BEEF-vdW on rescaled rev-vdW-DF2 geometries gives Si-terminated tetragonal WSi$_{2}$(112) with one W atom 3.1 Å below the surface replaced by I (remark: the same calculation in rev-vdW-DF2 missed its lab check on pure metals; metastable, as a structure with a displaced host atom lies over 1 eV lower; reference state: metastable, as a structure with a displaced host atom lies lower) a segregation energy relative to the equivalent site 5.1 Å below the surface (negative if this site is favored) of -1.21 eV.
HSE06 on r²SCAN geometries (VASP) gives substitutional Te on the As site at the (111) extrinsic stacking fault in gallium arsenide (GaAs) (#216) (charge +1) (remark: not checked against measurements; uncertain by about 0.005 eV from the potential step across the fault) a dopant segregation energy at the site closest to the fault plane, taken from the side of the polar fault with the lower dopant energy, negative values meaning segregation is favored of -0.014 eV and a dopant segregation energy at the most favorable site near the fault, taken from the side of the polar fault with the lower dopant energy, negative values meaning segregation is favored of -0.030 eV.
PBEsol on r²SCAN geometries predicts that Sb substituting for Ga at an intrinsic stacking fault (ISF) on (111) in gallium antimonide (GaSb) (#216) (charge 0) (remark: not checked against measurements) has a segregation energy at the site closest to the fault plane (negative = bound) of -0.213 eV.
r2SCAN gives Ta on Mo's site at the stacking fault on (110) in MoSi2 (I4/mmm) (with a shift of 1/4[1-11]) (remark: not checked against measurements) a segregation energy at the site closest to the fault plane (negative = bound) of 0.014 eV and a minimum segregation energy among sites near the fault, negative if attractive of -0.065 eV.
r2SCAN predicts that Ti substituting for Mo at the (112) coherent twin boundary in molybdenum (Mo) (#229) (remark: not checked against measurements) has a segregation energy at the site closest to the fault plane (negative = bound) of 0.097 eV.
PBEsol on r²SCAN geometries predicts that Te on Nb's site at the top of the slip by 1/2[1-11] on (110) in Nb (Im-3m) (remark: not checked against measurements) has a segregation energy at the site closest to the fault plane (negative = bound) of -0.198 eV.
BEEF-vdW on rescaled rev-vdW-DF2 geometries predicts that Hf in place of one Ni atom 0.3 Å below the Ni/Si-terminated NiSi(111) surface (axes b < a < c, Hf relaxes off the site) (remark: the same calculation in rev-vdW-DF2 missed its lab check on pure metals; reference state: metastable, as a structure with a displaced host atom lies lower) has a segregation energy relative to the equivalent site 4.0 Å below the surface (negative if this site is favored) of -1.55 eV.
PBEsol on r²SCAN geometries gives Ag substituting for Rh at an intrinsic stacking fault (ISF) on (111) in rhodium (Rh) (#225) (remark: not checked against measurements) a segregation energy at the site closest to the fault plane (negative = bound) of -0.097 eV.
PBEsol on r²SCAN geometries gives Cd substituting for Zn at the (111) coherent twin boundary in zinc telluride (ZnTe) (#216) (a rotation twin, charge 0) (remark: not checked against measurements) a segregation energy at the site closest to the fault plane (negative = bound) of -0.013 eV.
RPBE on r²SCAN geometries gives Be substituting for Ru at the (10$\bar{1}$1) coherent twin boundary in ruthenium (Ru) (#194) (remark: not checked against measurements) a ΔE$_{seg}$ (smaller-volume site in the fault plane, negative = segregation favored) of -0.683 eV.
r2SCAN predicts that In substituting for Ir at the unstable stacking fault for 1/6[11$\bar{2}$] slip on (111) in iridium (Ir) (#225) (remark: not checked against measurements) has a segregation energy at the site closest to the fault plane (negative = bound) of -0.314 eV and a change in fault energy per 1% of sites, estimated for a dilute random solid solution of -15.3 mJ/m².
HSE06 on r²SCAN geometries predicts that As substituting for S at the I2 intrinsic stacking fault on (0001) in cadmium sulfide (CdS) (#186) (charge -1) (remark: not checked against measurements) has a dopant segregation energy at the site closest to the fault plane, taken from the side of the polar fault with the lower dopant energy, negative values meaning segregation is favored of 0.019 eV and a dopant segregation energy at the most favorable site near the fault, taken from the side of the polar fault with the lower dopant energy, negative values meaning segregation is favored of -0.007 eV.